GeSb$_2$Se$_4$, 2D sheet by GGA-PBEsol (remark: doubtful) → IP 5.78 eV
HgSbSeS$_2$, 2D sheet, isotropic in-plane strain of +0.8% by HSE06@PBE → IP 6.44 eV
CdMnCl4, sheet, -1% uniaxial strain in its plane, at right angles to a shortest lattice vector by PBE+U → IP 7.29 eV
BiSbS$_3$, 2D sheet by GGA-PBEsol (remark: doubtful) → IP 6.03 eV
InGaS2, sheet, on the lattice of InGaSe2 by HSE06@PBE → IP 6.61 eV
W3S5Se, sheet, +2.25% uniaxial strain along a shortest lattice vector, other dimensions held by r²SCAN (remark: doubtful) → IP 5.58 eV
HfZrS$_2$Se$_2$, 2D sheet by GGA-PBEsol → IP 5.84 eV
Zr$_4$S$_5$Se$_3$, 2D sheet, isotropic in-plane strain of +1.6% by GGA-PBEsol → IP 6.05 eV
cadmium fluoride, 2D sheet by PBE0@PBE → IP 10.78 eV
GeBiSbTe₄, two-dimensional structure, isotropic in-plane strain of +1% by HSE (remark: doubtful) → IP 5.02 eV
BiSbCl$_6$, 2D sheet by GGA-PBE → IP 7.13 eV
HgGeTe$_2$, 2D sheet, isotropic in-plane strain of +2.4% by LDA (remark: doubtful) → IP 5.29 eV
GeSb2Te4, sheet, +1% uniaxial strain along a shortest lattice vector by rSCAN (remark: doubtful) → IP 4.76 eV
lead bromide, 2D sheet by LDA → IP 7.05 eV
indium monosulfide, 2D sheet, isotropic in-plane strain of +2.4% by PBE+D3 → IP 6.13 eV
InSb3S6, sheet by HSE06@PBE (remark: doubtful) → IP 5.84 eV
bismuth chloride, 2D sheet, keeping the YCl$_3$ lattice by GGA-PBE → IP 7.75 eV
gallium telluride, 2D sheet by HSE06@PBE → IP 5.67 eV
SnGeO4, sheet by HSE → IP 9.73 eV
gold(I) iodide, 2D sheet by r²SCAN → IP 5.11 eV
bismuth sulfide, 2D sheet by SCAN → IP 6.68 eV
AlIn$_4$GaTe$_3$Se$_3$, 2D sheet, isotropic in-plane strain of +1.5% by GGA-PBEsol (remark: doubtful) → IP 5.48 eV
Si$_2$AsP, 2D sheet, isotropic in-plane strain of +2% by GGA-PBEsol (remark: doubtful) → IP 5.63 eV
tin disulfide, 2D sheet, isotropic in-plane strain of +4% by TPSS → IP 7.05 eV
Pb2SSe, sheet by HSE03 (remark: doubtful) → IP 4.55 eV
Li$_3$ScGa$_2$S$_6$, 2D sheet, keeping the Li$_3$AlGa$_2$S$_6$ lattice by GGA-PBEsol → IP 7.09 eV
Na$_2$H$_6$SnS$_6$, 2D sheet by GGA-PBEsol → IP 5.66 eV
antimony triiodide, 2D sheet, isotropic in-plane strain of +1.6% by r²SCAN → IP 6.46 eV
Mo2SeS3, sheet, +0.8% biaxial strain in its plane by LDA (remark: doubtful) → IP 5.83 eV
Ti2S3Se, sheet by GGA-PBE → IP 6.21 eV
mercuric iodide, 2D sheet by GGA-PBEsol → IP 6.04 eV
Bi5SbSeTe8, sheet, +2% biaxial strain in its plane by r²SCAN → IP 5.56 eV